Compound, Symmetry, Case, Method, Remark, Result
the reaction chain-C6* → 2 CCC* on Al-terminated RuAl(100), -, chain-C6: a chain of bare carbon atoms, rev-vdW-DF2, this method missed its lab check, activation energy (Ea) relative to the adsorbed reactant state 1.73 eV
m-HfO2(001) between two Ti3AlC(001) contacts, -, C atom (bonded to 6 Ti at 2.02 to 2.10 Å; 2.9 Å from the defect's centre; 2.0 Å into the electrode from the electrode's outer plane) at interstitial H (4.1 Å into the electrode from the electrode's outer plane) in a stack, r2SCAN ΔSCF, atoms' shifts narrowly missed their lab check; one small model of the interface; the stack's own moments are left out, C 1s binding energy shift with respect to the same atom without the defect 0.03 eV
NiSbSe, "P213, No. 198", cell and coordinates from the r²SCAN meta-GGA, r2SCAN + spin-orbit coupling + Boltzmann transport with a constant relaxation time, the same calculation in r2SCAN missed its lab check on Hall coefficients for a constant mean free path; the mean Hall coefficient's sign depends on the scattering that is assumed, "295 K ordinary Hall coeff. (low field, − for electrons, + for holes) -5.72 ×10⁻¹⁰ m³/C"
Ir(acac)(CO)* → Ir(CO)* + acac* on Ir(111), -, acac: acetylacetonate, harmonic transition-state theory on optB88-vdW//rev-vdW-DF2, the same calculation in rev-vdW-DF2 missed its lab check on barriers; the saddle has no imaginary mode on a rigid slab, "log10 of the forward rate constant in s⁻¹ at 200 °C 4.4; log10 of the forward rate constant in s⁻¹ at 300 °C 5.8; log10 of the forward rate constant in s⁻¹ at 400 °C 6.8; lg(k_rev/s⁻¹) at 300 °C, site-normalised, unit coverages 10.5"